DFT results

bare TiN(100), MoO2Cl2 adsorbed on a full inhibitor layer of 3-hexyne (bound by hexyne → C6H9* + ½ H2; 2.8 per nm²), less one molecule per cell,, 1.78 nm² cell; transition-state theory on rev-vdW-DF2//r²SCAN+rVV10 (remark: not checked against measurements; its electronic state is in doubt; with estimated vibrations); Ea(molecular desorption, 400 °C) in the Arrhenius rate law: 3.48 eV; log10 of the rate coefficient for molecular desorption in s⁻¹ at 250 °C: -14.4; log10 of the rate coefficient for molecular desorption in s⁻¹ at 400 °C: -6.9; log10 of the rate coefficient for molecular desorption in s⁻¹ at 550 °C: -2.2
amorphous SiO2 with 4.1 OH per 100 Å² of surface, MoCl5 adsorbed on a full inhibitor layer of methanesulfonic acid (bound by MeSO3H + OH* → CH3SO3* + H2O; 3.4 per nm²), 1.45 nm² cell; transition-state theory on HSE06-D3(BJ)//r²SCAN+rVV10 (remark: not checked against measurements; one patch of a glass that a learned potential made; the slab has a lower form; with estimated vibrations); Ea(molecular desorption, 400 °C) in the Arrhenius rate law: 0.75 eV; log10 of the rate coefficient for molecular desorption in s⁻¹ at 250 °C: 10.3; log10 of the rate coefficient for molecular desorption in s⁻¹ at 400 °C: 12.0; log10 of the rate coefficient for molecular desorption in s⁻¹ at 550 °C: 13.0